Calculated properties

RbLaSiC4N8 (I-4), neutral N vacancy (3-fold site), 30-atom cell, from the pure elements by DFT-HSE06 -> formation energy 3.14 eV
Y4Sc2O9 (#12), neutral vacancy on the Sc sublattice, 30-atom cell, from the pure elements by DFT-HSE06 -> formation energy 10.98 eV